Computed values

At the r2SCAN meta-GGA level, Pd3OsRe4 [P-6m2] shows an E_f of 0.0 eV/atom.
According to r2SCANh, double perovskite ReBa2LiO6 has an E_f of -2.6 eV/atom.
At the r2SCAN+rVV10 level, double perovskite ScSr2SbO6 [P2_1/c] shows an E_f of -3.0 eV/atom.
At the r2SCAN+rVV10 level, GaBaKTe5 [I4/mcm] shows an E_f of -0.9 eV/atom.